compound	symmetry	theory	remark	energy of mixing from BiVO4 and SbVO4 in the Pbcn structure [meV/atom]
BiSbV2O8	Pnc2	MS-PBEl	doubtful: it includes the strain energy of another functional's geometry	-4.784